Simulation summary

gas-phase dissociation i-C3F7CN⁺ (much stretched) → i-C3F7 + CN⁺, parent molecule: heptafluoroisobutyronitrile | ωB97M-V//ωB97X-D3(BJ) (remark: not checked against measurements; DFT may falsely share the charge between the ion's pieces) | dissociation energy at 0 K 6.41 eV
unimolecular decomposition of the free CH₃Cl cation to H + CH₂Cl⁺ | ωB97M-V//ωB97X-D3(BJ) (remark: not checked against measurements) | dissociation energy at 0 K 1.75 eV
the gas-phase dissociation Al(CF3)2⁻ → Al(CF3)⁻ + CF3 | ωB97M-V//ωB97X-D3(BJ) (remark: not checked against measurements) | dissociation energy at 0 K 3.71 eV
gas-phase dissociation Zr(vinyl)Cl3⁺ → Zr(vinyl)Cl2 + Cl⁺ | ωB97M-V//ωB97X-D3(BJ) (remark: not checked against measurements) | dissociation energy at 0 K 8.46 eV
the gas-phase dissociation SnMe3(Me-amd)⁻ (rearranged) → SnMe2(Me-amd)⁻ (rearranged) + CH3, Me-amd: N,N'-dimethylacetamidinato | ωB97M-V//ωB97X-D3(BJ) (remark: not checked against measurements; the ion is at best metastable) | dissociation energy at 0 K 0.62 eV
removal of one neutral hydrogen atom from gaseous GaH₂Cl⁻ to leave GaHCl⁻ | ωB97M-V//ωB97X-D3(BJ) (remark: not checked against measurements) | dissociation energy at 0 K 2.01 eV
gas-phase dissociation Mg(vinyl)Cl⁻ → Mg(vinyl) + Cl⁻ | ωB97M-V//ωB97X-D3(BJ) (remark: not checked against measurements) | dissociation energy at 0 K 1.89 eV
gas-phase dissociation XeF⁻ (in loosely held pieces) → Xe + F⁻ | ωB97M-V//ωB97X-D3(BJ) (remark: not checked against measurements) | dissociation energy at 0 K 0.29 eV